gaseous SiH3(SiMe3)⁺, doublet, cation of: (trimethylsilyl)silane by ωB97X-D3(BJ) => distance from central Si to ligand H 1.477 Å, r(Si-Si) 2.638 Å, H-Si-H angle (at the central atom) 117 degrees, H-Si-Si angle (at the central atom) 101 degrees
TiF2 in Fm-3m by rev-vdW-DF2 (remark: open d shells are described poorly without a U) => ω_max (no LO–TO splitting) 422 1/cm, ZPE 0.051 eV/atom, S_vib at 298 K per mole of formula units 63.3 J/(mol K)
S-doped GaN (P63mc, 2.78% of N sites substituted, 1.2×10²¹ cm⁻³), non-SOC calculation, ordered array of neutral impurities, host at its undoped r2SCAN lattice constants by LAK on r²SCAN geometries (remark: the same calculation in HSE06 missed its lab check) => calculated dopant-induced band-gap change ΔEg between host-derived band edges 0.026 eV
wurtzite GaN in P63mc, complex of a Fe dopant on a Ga site and the N vacancy, charge 0, spin 2, about Cs symmetry, nucleus: Ga with 3 N at 1.94 Å, 3.08 Å from the atom with the most spin by PBEsol on HSE06 geometries (remark: the isotropic part lacks core polarization) => A_iso(⁶⁹Ga) 19.3 MHz, dipolar hyperfine coupling T(⁶⁹Ga) (A∥ = A_iso + 2T) 1.48 MHz
TaClBr2⁺ formation from gas-phase TaCl2Br2 (e⁻ + TaCl2Br2 → TaClBr2⁺ + Cl + 2e⁻) by ωB97M-V//ωB97X-D3(BJ) (remark: not checked against measurements) => thermodynamic threshold energy at 0 K 11.85 eV
a-In–Ga–Zn–O with cation ratio In:Ga:Zn = 1:3:6, O atom (bonded to 1 Ga and 3 Zn at 1.84 to 2.08 Å), undefected host, quenched structure no. 1 by LAK on r²SCAN geometries (remark: such values missed their lab check; a learned potential made the glass) => NQCC C_Q for ¹⁷O -1.32 MHz
SiMe4 adsorbed on hydroxylated bixbyite Y2O3(111), with 3.1 bridging OH per nm², molecularly adsorbed at 0.52 per nm² by HSE06-D3//r²SCAN+rVV10 (remark: not checked against measurements) => E_slab+ads − E_slab − E_ads,free -0.75 eV
gaseous MgBr2, name: magnesium dibromide by binary-encounter-Bethe (BEB) theory on Hartree-Fock orbitals with an ωB97M-V threshold (remark: not checked against measurements) => ionization rate constant Kiz for Maxwellian electrons at Te = 2 eV 3.7e-16 m³/s, ionization rate constant Kiz for Maxwellian electrons at Te = 3 eV 3.2e-15 m³/s, ionization rate constant Kiz for Maxwellian electrons at Te = 5 eV 2e-14 m³/s, ionization rate constant Kiz for Maxwellian electrons at Te = 10 eV 9.3e-14 m³/s